Calculated properties

Calculations on fluorite-type CoSi2 (Fm-3m) (+0.75% uniaxial strain along [001]) with PBEsol (remark: without LO-TO splitting) yield a highest phonon wavenumber at q = 0 (without LO–TO splitting) of 342 cm⁻¹.
Calculations on zinc blende SnGe (+3% biaxial strain in the (001) plane) with PBEsol yield a longitudinal sound speed in the polycrystalline material of 3.954 km/s, a transverse acoustic velocity v$_{T}$ in polycrystalline form of 2.329 km/s and a θ$_{D}$ from elastic constants of 249.1 K.